Computed values

compound  case  functional  remark  Al 2p3/2 BE (vs. E_vac of the adsorbate-free surface, one-point calibration to experiment) [eV]
hydroxylated α-Al₂O₃ (0001) facet with bridge-bonded OH at a surface concentration of 15.3/nm²  Al atom (in C3H7AlO; bonded to O, and to 3 O of the surface) of the adsorbed product of the step O-H* + O-AlMe(OiPr)* → (O)2Al(OiPr)* + CH4 (earlier: AlMe2(OiPr) monomer binds at O-H and loses Me as CH4), coverage 0.73 per nm²  HSE06 ΔSCF on r2SCAN+rVV10 geometries  its lab check passed, but had no case like this; its calibration, in a metal, may not carry over; the product may have lower forms  77.59